Calculated properties

r2SCAN+rVV10 shifted to the HSE06 gap gives Cm2Br5 (P21/m) a refractive index at long wavelengths of 2.29, an electronic permittivity of 5.24, a refractive index at 589 nm of 2.41, a birefringence at long wavelengths of 0.249, a birefringence at 589 nm of 0.654 and an onset of direct absorption at 1 per μm of 1.74 eV.